Calculated properties

Ca2ScRuO6 (C2/m) | DFT (PBEsol) | net magnetization 0.29 μB/atom
ReNiSn (F-43m) | PBEsol+DMFT | maximum long-time d-shell magnetic moment in the paramagnetic phase 0.123 Bohr magnetons | largest instantaneous d-shell magnetic moment 1.026 Bohr magnetons | quasiparticle mass enhancement factor m*/m_b 1.083
AuK2Cs3P2 (R-3m) | PET-OMat-S (machine-learned potential) | min. optical phonon freq. at Γ (imag. as negative) 22.97 cm⁻¹
Ba2HgSe2F2 (P-4m2) | r2SCAN meta-GGA | CBM effective mass 0.32 m0